Calculated properties

Compound & Space group & Case & Theory & Result \\
\hline
tetragonal LaC2 & I4/mmm & - & r2SCAN meta-GGA & resistivity–mean free path product in the basal plane 14.95 10⁻¹⁶ Ω m²; ρλ along the c-axis 9.791 10⁻¹⁶ Ω m² \\
Li & Im-3m & (001) biaxial strain, ε = -3% & WC & resistivity–mean free path product in the basal plane 9.375 10⁻¹⁶ Ω m²; ρλ along the c-axis 9.399 10⁻¹⁶ Ω m²; strain energy per atom 0.053 meV per atom; average in-plane stress (tensile positive) 0.070 GPa \\
Hf2Pd & I4/mmm & (001) biaxial strain, ε = +0.5% & DFT (PBEsol) & resistivity–mean free path product in the basal plane 12.11 10⁻¹⁶ Ω m²; ρλ along the c-axis 12.59 10⁻¹⁶ Ω m²; strain energy per atom 0.482 meV per atom; average in-plane stress (tensile positive) 0.900 GPa \\
TiRuNiAl & P4mm & - & r2SCAN meta-GGA & resistivity–mean free path product in the basal plane 12.33 10⁻¹⁶ Ω m²; ρλ along the c-axis 85.80 10⁻¹⁶ Ω m² \\
ordered Nb0.5Ta0.5N & P-3m1 & - & r2SCAN meta-GGA & resistivity–mean free path product in the basal plane 16.05 10⁻¹⁶ Ω m²; ρλ along the c-axis 17.61 10⁻¹⁶ Ω m² \\
δ′-NbN & P63/mmc & +2% biaxial strain in the (0001) plane & r2SCAN meta-GGA & resistivity–mean free path product in the basal plane 26.06 10⁻¹⁶ Ω m²; ρλ along the c-axis 17.80 10⁻¹⁶ Ω m²; strain energy per atom 19.30 meV per atom; average in-plane stress (tensile positive) 13.99 GPa \\
PtAl & I4_1/amd & lattice parameters set to PtCu values & DFT (PBEsol) & resistivity–mean free path product in the basal plane 11.48 10⁻¹⁶ Ω m²; ρλ along the c-axis 13.54 10⁻¹⁶ Ω m² \\
α-Ta2C & - & - & DFT (PBEsol) & resistivity–mean free path product in the basal plane 24.40 10⁻¹⁶ Ω m²; ρλ along the c-axis 19.91 10⁻¹⁶ Ω m² \\
PtCu3 & Pm-3m & uniaxial strain ∥ [001]: +2.4%, transverse dimensions constant & DFT (PBEsol) & resistivity–mean free path product in the basal plane 8.508 10⁻¹⁶ Ω m²; ρλ along the c-axis 9.162 10⁻¹⁶ Ω m²; strain energy per atom 5.118 meV per atom; uniaxial normal stress (compression negative) 5.528 GPa \\
hexagonal MgB2 & - & - & r2SCAN meta-GGA & resistivity–mean free path product in the basal plane 8.564 10⁻¹⁶ Ω m²; ρλ along the c-axis 11.03 10⁻¹⁶ Ω m² \\
rock-salt ZrN & Fm-3m & (001) biaxial strain, ε = -3% & r2SCAN meta-GGA & resistivity–mean free path product in the basal plane 6.264 10⁻¹⁶ Ω m²; ρλ along the c-axis 6.879 10⁻¹⁶ Ω m²; strain energy per atom 47.21 meV per atom; average in-plane stress (tensile positive) -22.64 GPa \\
B2 MgAg & - & (001) biaxial strain, ε = +4.5% & DFT (PBEsol) & resistivity–mean free path product in the basal plane 9.173 10⁻¹⁶ Ω m²; ρλ along the c-axis 9.119 10⁻¹⁶ Ω m²; strain energy per atom 17.90 meV per atom \\
body-centered tetragonal In & - & - & PBE+D4 & resistivity–mean free path product in the basal plane 6.833 10⁻¹⁶ Ω m²; ρλ along the c-axis 7.710 10⁻¹⁶ Ω m² \\
VTaC2 & P-6m2 & - & r2SCAN meta-GGA & resistivity–mean free path product in the basal plane 11.19 10⁻¹⁶ Ω m²; ρλ along the c-axis 5.749 10⁻¹⁶ Ω m² \\
TaVN & P3m1 & lattice parameters set to TaVC values & r2SCAN meta-GGA & resistivity–mean free path product in the basal plane 10.08 10⁻¹⁶ Ω m²; ρλ along the c-axis 9.296 10⁻¹⁶ Ω m² \\
V & Im-3m & +1% biaxial strain in the (001) plane & r2SCAN meta-GGA & resistivity–mean free path product in the basal plane 3.630 10⁻¹⁶ Ω m²; ρλ along the c-axis 3.483 10⁻¹⁶ Ω m²; strain energy per atom 1.991 meV per atom; average in-plane stress (tensile positive) 2.500 GPa \\